DFT results

Compound  Case  Functional  Remark  Result
gaseous Hf(OMe)4(NMe3)  name: tetramethoxo(trimethylamine)hafnium  ωB97M-V//ωB97X-D3(BJ)  -  O 2p contribution to the orbital from which the electron is removed in vertical ionisation 79 %; H 1s contribution to the orbital from which the electron is removed in vertical ionisation 14 %; C 2p contribution to the orbital from which the electron is removed in vertical ionisation 6 %; hole-orbital RMS radius (vertical ionisation) 2.4 Å
gaseous CrCp(CO)(NO)  name: carbonyl(cyclopentadienyl)(nitrosyl)chromium  ωB97M-V//ωB97X-D3(BJ)  spin-contaminated  O 2p contribution to the orbital from which the electron is removed in vertical ionisation 46 %; N 2p contribution to the orbital from which the electron is removed in vertical ionisation 36 %; Cr 3d contribution to the orbital from which the electron is removed in vertical ionisation 14 %; hole-orbital RMS radius (vertical ionisation) 1.4 Å